| Formula | Space group | Method | Average nearest-neighbor distance around Cs (CN = 22) [Å] |
|---|---|---|---|
| CsRbLi₂Zn₂O₄ | #21 | DFT (r2SCAN) | 3.404 |